Simulation summary

When an ordered alloy formed by replacing 1 out of every 16 Cu atoms with W in Cu (copper) [Fm-3m] (neutral Cu15W cell of symmetry Im-3m) is calculated with r2SCAN (remark: good to about 1 Å³), the misfit volume per W solute atom with respect to the pure host is 5.7 Å3.